DFT results

Crystal	Space group	Method	CBM effective mass [m_0]
triclinic C$_{16}$H$_{12}$AgClN$_2$O$_4$S	P$\bar{1}$, No. 2	r2SCAN+rVV10	5.60
orthorhombic PdZnCuO$_4$	Imma, No. 74	r2SCAN meta-GGA	0.46
PH4At	P4/nmm	r2SCAN+rVV10	0.42
orthorhombic Tl$_4$AtBr$_3$	Cmmm, No. 65	r2SCAN+rVV10	0.34
rhombohedral YAgNa$_2$Cl$_6$	R3, No. 146	r2SCAN+rVV10	1.20
rhombohedral NbFeMg$_2$O$_6$	R3, No. 146	r2SCAN+U	21.00
MgGaAlO4	P4122	r2SCAN meta-GGA	0.36
TlAsBr3	C2/m	r2SCAN+rVV10	0.94
monoclinic Al$_2$Si$_2$O$_9$H$_4$	Cc, No. 9	r2SCAN+rVV10	0.49
cubic NiMgCaH$_4$	P2$_1$3, No. 198	r2SCAN meta-GGA	2.50
tetragonal RhMnGeO$_6$	P4$_2$nm, No. 102	r2SCAN+U	5.90
monoclinic GeBrF	P2$_1$/m, No. 11	r2SCAN+rVV10	0.37
Rb3LiTc2O8	P-3m1	r2SCAN meta-GGA	24.00
monoclinic InK$_2$RbBr$_4$	P2/m, No. 10	r2SCAN+rVV10	0.65
rhombohedral NiMgLi$_2$F$_6$	R3, No. 146	r2SCAN+U	30.00
monoclinic GaAgSeS	Cc, No. 9	r2SCAN meta-GGA	0.15
MgHfMoO6	P42nm	r2SCAN meta-GGA	2.70
monoclinic ScCa$_2$SbO$_6$	P2$_1$/m, No. 11	r2SCAN meta-GGA	0.57
tetragonal Ag$_2$LiPSe$_4$	I$\bar{4}$, No. 82	r2SCAN meta-GGA	0.24
triclinic C$_{12}$H$_{12}$O$_3$	P$\bar{1}$, No. 2	r2SCAN+rVV10	3.70
Ba2CoN2	C2/m	r2SCAN meta-GGA	0.95
monoclinic BeRbAs	C2/m, No. 12	r2SCAN+rVV10	0.63
orthorhombic Mg$_2$SiTe$_4$	Pnma, No. 62	r2SCAN+rVV10	0.46
LaCuSeS	P21/c	r2SCAN meta-GGA	0.48